With r²SCAN, we obtain for P$_\text{Se}$-Nb$_\text{W}$ in 2H-tungsten(IV) selenide (P6$_{3}$/mmc) a lowest obtained energy ΔE$_{min}$ at 4.14 Å defect spacing and charge -2, measured from the closest-pair configuration of -0.30 eV, a lowest obtained energy ΔE$_{min}$ at 4.81 Å defect spacing and charge -2, measured from the closest-pair configuration of -0.54 eV and a lowest obtained energy ΔE$_{min}$ at 5.28 Å defect spacing and charge -2, measured from the closest-pair configuration of -0.33 eV.
With r²SCAN+rVV10, we obtain for neutral V$_\text{Cd}$ in ordered Mg$_{0.5}$Cd$_{0.5}$Te (P-4m2) (Cd-rich limit) a total moment difference (final − initial) of 0.0 μB.
Calculations on the (110) surface of LuNi4Cd (F-43m) (ending in half a plane of Ni over LuNi2Cd) with r²SCAN yield a work function of 4.06 eV.
Calculations on Zr$_\text{Er}$ in CuErS$_{2}$ (Pnma) with DD-RSH-CAM (remark: further charges may be stable; 4f levels left out) yield a (0/+) charge transition level above the VBM of 2.11 eV, a (0/+) charge transition level below the CBM of 0.94 eV, a (-/0) charge transition level above the VBM of 2.87 eV and a (-/0) charge transition level below the CBM of 0.18 eV.
Calculations on F on Se's site in Zn8Se7S (F-43m) (site 24g at 0.5 0.25 0.25) with HSE yield a (-/+) charge transition level above the VBM of 2.08 eV and a (-/+) charge transition level below the CBM of 0.39 eV.
With r²SCAN+rVV10 with HSE06 band edges, we obtain for Li$_\text{Zn}$ in ordered Cd$_{0.5}$Zn$_{0.5}$Se (P-4m2) (growth conditions giving the lowest defect formation energy) a midgap formation energy of 0.14 eV.
Calculations on a single tungsten impurity atom in beta-tantalum heminitride with r²SCAN (remark: it replaces Ta; with a chemical potential of -0.39 eV for the replaced atom) yield a solution enthalpy referenced to the pure solute element of 1.04 eV.
With r²SCAN, we obtain for the (001) surface of LiSiB6 (Cmce) (ending in LiB2 over B) a calculated band gap at the surface of 0.66 eV.
With r²SCAN, we obtain for a (100)-oriented surface of CuMg$_{4}$Y (Cmmm) (terminated by 2 Mg over 2 Mg, Y, 2 Cu and 2 Mg) a work function of 3.36 eV.
Calculations on C on O's site in Tb3ONSe2 (C2/m) with r²SCAN with HSE06 band edges (remark: further charges may be stable) yield an emission bandwidth at 300 K for hole capture by a center of charge -1 of 0.41 eV.
With r²SCAN, we obtain for a (112)-oriented surface of anhydrous cadmium sulfate (Cmcm) (terminated by O over O and O) a filled surface-state position with respect to the VB maximum of 0.52 eV, a depth of empty surface states below the conduction band minimum of 0.10 eV and an isotropic part of the surface stress tensor (positive for tension) of 1.0 N/m.
Calculations on V$_\text{Sn}$ in wurtz-kesterite SnZnLi$_{2}$Se$_{4}$ with r²SCAN with HSE06 band edges yield a (+/2+) charge transition level above the VBM of 0.68 eV, a (+/2+) charge transition level below the CBM of 1.89 eV, a (0/+) charge transition level above the VBM of 1.27 eV, a (0/+) charge transition level below the CBM of 1.31 eV, a (2-/0) charge transition level above the VBM of 1.99 eV and a (2-/0) charge transition level below the CBM of 0.58 eV.